Calculated properties

We ran r2SCAN on an O atom (of a hydroxyl; neighbours Ga at 1.92 Å (which has 4 O), Zn at 2.03 Å (4 O), Zn at 2.25 Å (5 O); H at 0.982 Å; 0.98 Å from the defect) at an O vacancy holding two H (charge +2; as one H on metal and a hydroxyl; the missing O was bonded to 4 Zn; nearest metals Zn at 1.8 Å, Zn at 1.9 Å, Zn at 2.1 Å, Zn at 2.4 Å and Zn at 3.4 Å) in amorphous Ga-Zn oxide (Ga:Zn = 1:2) (remark: such values missed their lab check; a learned potential made the glass) and found that its ¹⁷O quadrupolar coupling constant C_Q is -5.56 MHz and its ηQ is 0.60. When an O atom (neighbours In at 2.09 Å (which has 6 O), In at 2.14 Å (5 O), In at 2.22 Å (5 O); 2.62 Å from the defect) at interstitial H (charge -1; as H on metal; nearest metals Zn at 1.7 Å, In at 2.0 Å, Zn at 2.5 Å, In at 3.1 Å and In at 3.3 Å) in amorphous In-Zn oxide (In:Zn = 2:1) is calculated with r2SCAN (remark: such values missed their lab check; a learned potential made the glass; usually not the lowest form at this charge; includes a lasting rearrangement of the glass), the ¹⁷O quadrupolar coupling constant C_Q is 4.17 MHz and the ηQ is 0.24. When an O atom (bonded to 3 Ga; 3.28 Å from the defect) at an O vacancy (charge +2; the missing O was bonded to 3 Ga; nearest metals Ga at 2.0 Å, Ga at 2.5 Å, Ga at 3.1 Å, Ga at 3.5 Å and Ga at 3.5 Å) in amorphous GaZnO_x (Ga/Zn = 2/1) is calculated with r2SCAN (remark: such values missed their lab check; a learned potential made the glass), the ¹⁷O quadrupolar coupling constant C_Q is 4.76 MHz and the ηQ is 0.80. When an O atom (bonded to 2 In and 2 Zn; 3.19 Å from the defect) at an O vacancy with one H 3.3 Å away (charge -1; as H on metal; the missing O was bonded to 3 In and 1 Zn; the metals nearest to the vacant site are In at 1.7 Å, In at 2.1 Å, In at 2.5 Å, In at 2.7 Å and Zn at 3.7 Å) in amorphous oxide with a metal composition of In:Ga:Zn = 3:1:2 is calculated with LAK on r²SCAN geometries (remark: such values missed their lab check; a learned potential made the glass; it may ionize in a larger cell; metals trap two of the electrons, and in HSE06 such forms are almost never as stable as charge +1), the ¹⁷O quadrupolar coupling constant C_Q is -1.49 MHz. When an O atom (bonded to 2 In and 2 Ga at 1.91 to 2.48 Å) in amorphous In-Ga oxide (In:Ga = 1:2) (defect-free, quenched sample 4) is calculated with r²SCAN with semicore states (remark: such values missed their lab check; a learned potential made the glass), the ¹⁷O quadrupolar coupling constant C_Q is 3.33 MHz. When an O atom (bonded to 3 Ga; 3.82 Å from the defect) at an O vacancy holding one H (charge +1; as H on metal; the missing O was bonded to 2 Ga and 1 Zn; nearest metals Ga at 1.7 Å, Ga at 2.2 Å, Zn at 2.7 Å, Ga at 2.9 Å and Ga at 3.5 Å) in amorphous oxide with a metal composition of In:Ga:Zn = 1:4:1 is calculated with LAK on r²SCAN geometries (remark: such values missed their lab check; a learned potential made the glass), the ¹⁷O quadrupolar coupling constant C_Q is 5.50 MHz. We ran HSE06 on r²SCAN geometries on an O atom (bonded to 3 In and 1 Zn; 3.29 Å from the defect) at an O vacancy holding one H (charge +1; as H on metal; the missing O was bonded to 1 In and 3 Zn; nearest metals Zn at 1.7 Å, In at 1.9 Å, Zn at 2.2 Å, Zn at 2.7 Å and In at 3.3 Å) in amorphous In-Zn oxide (In:Zn = 1:2) (remark: such values missed their lab check; a learned potential made the glass) and found that its ¹⁷O quadrupolar coupling constant C_Q is -2.71 MHz. When an O atom (bonded to 1 Ga and 2 Zn; to 1 Ga and 3 Zn without the defect; 2.72 Å from the defect) at an O vacancy holding one H (charge -1; as H on metal; the missing O was bonded to 1 Ga and 3 Zn; nearest metals Zn at 1.7 Å, Ga at 1.8 Å, Zn at 2.1 Å, Zn at 2.1 Å and Ga at 3.4 Å) in amorphous In-Ga-Zn oxide (In:Ga:Zn = 1:3:6) is calculated with LAK on r²SCAN geometries (remark: such values missed their lab check; a learned potential made the glass; it may ionize in a larger cell; metals trap two of the electrons, and in HSE06 such forms are almost never as stable as charge +1; the sign means little, as η is near 1), the ¹⁷O quadrupolar coupling constant C_Q is -2.42 MHz.